DFT results

crystal; symmetry; case; functional; remark; result
the sublimation Li2(hmds)2(C5H10O)2(s) → Li2(hmds)2(C5H10O)2(g) (C5H10O has SMILES C1CCOCC1); -; molecular crystal, space group P21/c, 4 formula units per primitive cell; rev-vdW-DF2; "this method missed its lab check on differences between like compounds; this functional's sublimation energies depend on the pseudopotentials"; "E_sub (no ZPE or thermal corrections) 154.9 kJ mol⁻¹; heat of sublimation at 298 K (approximated as static energy − 2RT) 150.0 kJ mol⁻¹; ΔE (crystal → unrelaxed gas-phase molecules) 163.0 kJ mol⁻¹; monomer relaxation energy E(optimized) − E(crystal geometry) -8.0 kJ mol⁻¹"
elementary step H2O(ad) → OH(ad) + H(ad) on acac-modified Ru(0001) (ligand density 2.5 nm⁻²); -; 1.59 nm² cell, acac: acetylacetonate; harmonic transition-state theory on r2SCAN+rVV10//rev-vdW-DF2; "the same calculation in rev-vdW-DF2 missed its lab check on clean surfaces' barriers; any barrier to entering the layer is left out"; log10(s_r) at 300 °C, with s_r the reactive sticking coefficient without blocking by the layer -2.2
6.0 nm⁻² HF adsorbed on β-Si3N4(10-10) with 4.5 nm⁻² NH2 and 4.5 nm⁻² NH; -; 1.32 nm² cell; r2SCAN+rVV10; from a provisional projection; "back-bond strength as mean ICOHP before modification, Si–N bonds that stay intact at surface Si bonding to 1 added F -8.15 eV; mean ICOHP per intact Si–N back bond in the modified surface, surface Si carrying 1 added F -8.53 eV"
wurtzite GaN; P63mc; Mg on Ga's site next to Zn on Ga's site, charge -1, spin 1/2, about C1 symmetry, nucleus: Ga with 4 N at 1.93 to 1.95 Å, 3.64 Å from the atom with the most spin; DD-PBE0 on HSE06 geometries; the isotropic part lacks core polarization; "A_iso(⁶⁹Ga) -22.9 MHz; Ga-69 dipolar hyperfine constant A_dip (A∥ = A_iso + 2A_dip) 0.41 MHz"
a-InGaZnO (In:Ga:Zn = 2:1:1); -; "O atom (neighbours Ga at 1.85 Å (which has 4 O), Zn at 1.91 Å (4 O), In at 2.23 Å (5 O), In at 2.24 Å (6 O); 3.13 Å from the defect) at an O vacancy (charge +2; the missing O was bonded to 1 In and 2 Ga; nearest metals Ga at 1.7 Å, Ga at 2.2 Å, In at 2.3 Å, Zn at 3.1 Å and In at 3.3 Å)"; LAK with a full core hole on r2SCAN geometries; "such values missed their lab check; a learned potential made the glass; includes a lasting rearrangement of the glass"; "O K-edge onset energy relative to that of the same atom in the defect-free cell 0.40 eV; defect-induced shift of the same atom's O K-edge absorption centroid 0.04 eV"
Nb dissolved interstitially in amorphous silicon nitride SiN:H with 20% H; -; charge 0, mean over cells' lowest sites; DFT (r2SCAN); "this method missed its lab check; the glass is a bond-switching model"; nearest-neighbour distance from Nb 1.83 Å
bare (110)-oriented tungsten surface; -; "surface W atom (bonded to 10 W, and to 2 C of the adsorbate; level with the adsorbate-free surface's top heavy atom) beside intact adsorbed (2,4-dimethylpentadienyl)(ethylcyclopentadienyl)ruthenium, coverage 0.88 per nm²"; r2SCAN on r2SCAN+rVV10 geometries; partly dissociated, with a bond stretched by over 18%; "initial-state Bader charge of W (no core hole) 0.34 e; Bader charge of W with the core hole (hole charge included) -0.26 e"
MoC; P-6m2; Si dissolved, rich limits set by the pure elements or spontaneous vacancies, ignoring other compounds; RPBE on r2SCAN geometries; the same calculation in r2SCAN missed its lab check; "Q (V_Mo mechanism, equilibrium, Mo-rich, from the most stable site) 9.10 eV; activation energy for C-vacancy-mediated diffusion at equilibrium under Mo-rich conditions, referenced to the most stable site 3.61 eV; activation energy for Mo-vacancy-mediated diffusion at equilibrium under C-rich conditions, referenced to the most stable site 8.00 eV; Q (V_C mechanism, equilibrium, C-rich, from the most stable site) 3.97 eV"
gaseous Mo(CH3N(CH3)NH)Br3; -; -; ωB97M-V//ωB97X-D3(BJ); -; multiplicity of the most stable spin state 3
zincblende GaAs; -; Ga_{As}–N_{As}, charge -1, Cs symmetry; HSE06 at r2SCAN's lattice; the cell may be too small; mean N–Ga distance over 4 neighbors of the defect N atom in a 64-site cell with one k-point 2.062 Å
the reaction Zr(N(CH3)2)3(Cp)* + H* → Zr(N(CH3)2)3* + CpH* on Al-terminated D023-ZrAl3(110); -; -; harmonic transition-state theory on RPBE//rev-vdW-DF2; a lower path, on which other bonds change too, may exist; log10 of the reverse rate coefficient in s⁻¹ per surface site at 300 °C, for unit coverages of the reacting species -7.9
zircon (ZrSiO4); -; La_{Zr}–v_{O}, charge +2, spin 1/2, about C1 symmetry, nucleus: Si with 4 O at 1.60 to 1.65 Å, 1.65 Å from the atom with the most spin; DD-PBE0 on HSE06 geometries; "the defect's images may have set the spin's place; the isotropic part lacks core polarization"; "isotropic HFCC of ²⁹Si 25.9 MHz; anisotropic ²⁹Si hyperfine constant b (A∥ = a + 2b) -0.92 MHz"
wurtzite ZnO; P63mc; point defect Ce_{Zn}, charge +2, no free-carrier scattering, 1e20 defects/cm³; PBEsol (partly with r2SCAN force constants) + T-matrix and Boltzmann transport; "the same calculation in r2SCAN missed its lab check on dopants that give free carriers; the defect's scattering is probably a little low"; "average defect scattering rate of 1.5 THz phonons from the force-constant difference alone 52 ns⁻¹; average defect scattering rate of 2 THz phonons from the force-constant difference alone 86 ns⁻¹; average defect scattering rate of 3 THz phonons from the force-constant difference alone 71 ns⁻¹; average defect scattering rate of 4 THz phonons from the force-constant difference alone 47 ns⁻¹"
Ti-doped antipolar orthorhombic Pbca Hf0.5Zr0.5O2 with 12.5% of the cation sites occupied by Ti; -; clamped to the polar phase's (001) plane at +2% biaxial strain, in its own lowest orientation, one quasi-random Hf14Zr14Ti4O64 cell; DFT (LDA); not checked against measurements; calculated VBM–CBM gap (counting any defect levels) 2.89 eV
N_O near the a-SiO2/a-InGaZnO4 interface; -; 1.3 Å into the amorphous InGaZnO4 from interface 1; HISS; "one site in one model; includes a wider rearrangement of the stack; a lower state of another sort isn't counted; an unsure charge correction; its depth differs with its charge; the same calculation in HSE06 missed its lab check"; "trap energy E_T − E_V for the +7/+5 transition, with respect to the a-InGaZnO4 valence band 1.02 eV; trap energy E_T − E_V for the +5/+3 transition, with respect to the a-InGaZnO4 valence band 2.25 eV"
ordered Hf0.5Zr0.5O2; Pc; point defect Co_{Hf}, polar orthorhombic phase, Hf and Zr in alternate (001) planes, charge 0, spin 5/2, about C1 symmetry, nucleus: O with 1 Co at 1.96 Å and 2 Zr at 2.05 to 2.17 Å, 1.96 Å from the atom with the most spin; hybrid DFT (HSE06); a lower, rearranged state exists; PAW-sphere p spin population of the atom 0.162 electrons